Calculated properties

Within r2SCAN, B2 LuAu is found to have an electronic density of states near the Fermi level (within about 0.2 eV) of 0.457 states/eV per atom and an average band velocity magnitude at E_F of 7.826 10⁵ m/s.
Within LDA, InAg₃O₂ in Cmce, no. 64 is found to have an enthalpy of formation of -0.23 eV/atom.